compound  space group  system  theory  remark  result
scheelite-type WCaO4  -  Mg incorporated on the W sublattice, 1 in 8  r2SCAN  -  substitutional energy 9.08 eV
Ag7Cu2  C2/m  neutral Ag interstitial, 36-atom cell, Cu-rich  optB88-vdW  doubtful: it includes the strain energy of another functional's geometry  defect formation enthalpy ΔHf 2.37 eV
Ni4ZnO5  Immm  (001) surface, 21.9 Å film  r2SCAN  not the ground state  mean NN distance 2.064 Å; vertical distance between the film's topmost and bottommost nuclei 20.65 Å; shortest interatomic distance d_min 1.990 Å
TiNi2Te3  P21/m  Nb substituting for Ti, 1 in 4  r2SCAN+rVV10  -  substitutional energy 0.58 eV
MoSi2-type AlCr2  -  Ni incorporated on the Al sublattice, 20% Ni  vdW-DF-cx  -  DOS within ~0.4 eV of EF 0.900 states/eV per atom
monoclinic CuAuSr2  No. 11  La incorporated on the Sr sublattice (next to 3 Au and 4 Cu), 1 in 16  WC  doubtful: it includes the strain energy of another functional's geometry  substitutional energy 0.19 eV
tetragonal Rh5Y2P2  No. 123  neutral H at an interstitial site, 36-atom cell, from the pure elements  BLYP  doubtful: it includes the strain energy of another functional's geometry  defect formation enthalpy ΔHf 0.35 eV
monoclinic HgCd4Se2Te3  No. 8  As incorporated on the Te sublattice (site 2 of 3), 1 in 9  r2SCAN  doubtful: the moment doesn't fit the electron count, so bands are partly filled on this k-mesh  calculated energy separation between the highest filled and lowest empty states 0.000 eV
Ga2AlB5N8  Pm  -  HSE06  -  calculated largest gap near EF 5.195 eV; calculated energy separation between the highest filled and lowest empty states 5.195 eV
PtSTe  Cm  -  r2SCAN+D3(BJ)  -  ΔHf -0.41 eV/atom
rhombohedral Tl13Na3K8  No. 166  neutral Na-on-Tl antisite (next to 5 K, 1 Na and 6 Tl), 24-atom cell, from the pure elements  PET-OMAD-S (machine-learned potential)  -  defect formation enthalpy ΔHf 0.40 eV
tetragonal Cd4OF6  No. 137  Cl incorporated on the F sublattice (site 1 of 2), 1 in 24  PBEsol  -  calculated largest gap near EF 1.875 eV; calculated energy separation between the highest filled and lowest empty states 1.875 eV
trigonal Cu2YBaGe2  No. 164  -  r2SCAN  -  lattice parameter a 4.352 Å; c 8.117 Å
triclinic Mo2CuZnO8  No. 2  -  PBEsol  doubtful: the cell and its end members may not have kept one structure  mixing enthalpy with respect to C2/c CuMoO4 and C2/c ZnMoO4 2.761 meV per atom
GeSe2  I-42d  Pb substituting for Ge, 1 in 10  LDA  doubtful: it includes the strain energy of another functional's geometry  substitutional energy 0.77 eV
Ce3TiSb5  P63/mcm  Bi substituting for Sb (8-fold site), 1 in 20  r2SCAN  -  DOS within ~0.4 eV of EF 0.768 states/eV per atom; spin polarization near the Fermi level 57.79 %; total spin moment ms of the cell 11.02 μB; highest spin magnetic moment among all atomic sites 0.881 μB
Cd4FeOSe4  I-4  neutral Cd vacancy, 30-atom cell  HISS  -  total spin moment ms of the cell 14 μB; highest spin magnetic moment among all atomic sites 3.979 μB
tetragonal AlPd3Sr2Si4  No. 115  -  HSE06  -  DOS within ~0.4 eV of EF 0.306 states/eV per atom
triclinic Pt8LaCa3  No. 1  neutral vacancy on the Pt sublattice (site 4 of 4), 36-atom cell, from the pure elements  HSE06  doubtful: it includes the strain energy of another functional's geometry  defect formation enthalpy ΔHf 2.47 eV
monoclinic Ga4CaO7  No. 15  P incorporated on the Ga sublattice (site 2 of 2), 1 in 8  DD-PBE0  -  calculated largest gap near EF 4.471 eV; calculated energy separation between the highest filled and lowest empty states 4.471 eV
monoclinic Mo7Ti  No. 10  neutral vacancy on the Mo sublattice (site 1 of 4), 32-atom cell, Mo-rich  HSE06  doubtful: it includes the strain energy of another functional's geometry  defect formation enthalpy ΔHf 4.26 eV
(010)-oriented monoclinic Sn2Ag2Ba3 surface  No. 12  12.4 Å film  HSE12  -  vacuum work function 2.59 eV
cotunnite (PbCl2)  Pnma  (110) surface, 7.2 Å film  PBEsol  -  surface energy γ 0.24 J/m2
matlockite-type BaFI  P4/nmm  (100) surface, 11.5 Å film  HSE06@PBE  -  calculated lowest direct bandgap 4.514 eV